First-principles data

r2SCAN+rVV10 run on monoclinic NaPb₂SbTe₄ (space group #12) finished: calculated volume deformation potential aV of the bandgap = 1.40 eV, bandgap shift per unit pressure = -39.7 meV per GPa, calculated derivative of the smallest direct bandgap with respect to ln V = 1.27 eV